Computed values

r2SCAN+rVV10 run on ordered Sn₀.₃₇₅Ge₀.₆₂₅Te [#8] (remark: doubtful: it includes the strain energy of another functional's geometry) finished: mixing energy relative to SnTe and GeTe in the Pnma structure = 19.47 meV atom⁻¹